Calculated properties

Task: estimate the r²SCAN result for the scandium-boron pair (Sc_Si–B_Si) in 4H-SiC (4H polytype, charge 0, C1 symmetry, atom: the defect's B, with 4 C as neighbours).
Answer: on-site force constant (stiffest axis, with all other atoms held) 25.0 eV/Å², on-site force constant (middle axis, with all other atoms held) 20.3 eV/Å² and on-site force constant (softest axis, with all other atoms held) 11.3 eV/Å²

Task: estimate the transition-state theory with Eckart tunneling on r²SCAN-D4//ωB97X-D3(BJ) result for the gas-phase oxidative addition Ru(CH3)Cp(CO) + CH4 → RuH(CH3)2Cp(CO) (remark: the same calculation in ωB97M-V missed its lab check on rates; one step's saddle wasn't found in DFT; may be far slower at low pressure).
Answer: log10 of the rate constant in cm³ molecule⁻¹ s⁻¹ (100 °C, high-pressure limit) -14.3, log10 of the rate constant in cm³ molecule⁻¹ s⁻¹ (200 °C, high-pressure limit) -14.2, log10 of the rate constant in cm³ molecule⁻¹ s⁻¹ (300 °C, high-pressure limit) -14.1 and log10 of the rate constant in cm³ molecule⁻¹ s⁻¹ (400 °C, high-pressure limit) -14.0